When the aqueous-phase F⁻ attack that cleaves the Si–N bond of the SiN_x model cluster Si(NH$_2$)(OH)$_2$-NH$_2$ (3 further explicit waters, etchant at 1 mol/L, associative path) is calculated with r2SCAN-D4/SMD//B3LYP-D4 (remark: this method missed its lab check; in ωB97M-V/SMD it lies below a neighboring minimum, so is no barrier from that side), the Gibbs free energy change at 25 °C from the isolated reactants to the third transition state (transfer of hydrogen) is 16.3 kJ mol⁻¹.
When the aqueous cleavage of the Si-N bond of Si(NH2)2-NH in the ring Si(NH2)2NH(SiH2NH) (a cluster model of silicon nitride) by water (3 further explicit waters, in pure water, associative path) is calculated with ωB97M-V/SMD//B3LYP-D4 (remark: this method missed its lab check; in ωB97M-V/SMD it lies below a neighboring minimum, so is no barrier from that side), the Gibbs energy ΔG at 25 °C of transition state 3 (silicon–nitrogen bond cleavage accompanied by hydrogen transfer) referenced to infinitely separated reactants is -18.5 kJ mol⁻¹.
We ran r2SCAN-D4/SMD//B3LYP-D4 on aqueous-phase silicon–nitrogen bond scission by two HF in silicon nitride modeled as the Si(NH$_2$)$_2$F-NHSiH$_3$ cluster (3 further explicit waters, etchant at 1 mol/L, its parts already together, associative path) (remark: this method missed its lab check; in ωB97M-V/SMD it lies below a neighboring minimum, so is no barrier from that side) and found that its G(TS3, Si-F forming) − G(separated reactants) at 25 °C is -61.0 kJ mol⁻¹.
We ran ωB97M-V/SMD//B3LYP-D4 on the attack of F⁻(aq) that cleaves the Y–O linkage in Y(OH)$_2$(H$_2$O)–OSi(OH)$_3$ (a molecular model of yttrium silicate) (3 further explicit waters, etchant at 1 mol/L, a path on which the metal first binds the new group) (remark: this method missed its lab check; in ωB97M-V/SMD it lies below a neighboring minimum, so is no barrier from that side; the vibrations don't confirm a saddle; includes the metal's uptake of water; the metal may hold too few waters; forms with a further bridge, which can be much lower, were left out) and found that its ΔG(TS3, Y–O cleavage) vs. separated reactants at 25 °C is -16.2 kJ mol⁻¹.